crystal & symmetry & theory & mean atomic volume [Å³/atom] \\
\hline
Ba$_{5}$AlRu$_{2}$O$_{11}$ & Pnma & r²SCAN & 15.9 \\
Ti$_{3}$PbC$_{2}$ & P6$_{3}$/mmc & r²SCAN & 13.7 \\
CrPt$_{6}$Zn & P4/mmm & r²SCAN & 14.8 \\
C$_{10}$H$_{20}$MoN$_{2}$O$_{2}$ & P-1 & r2SCAN+rVV10 & 8.1 \\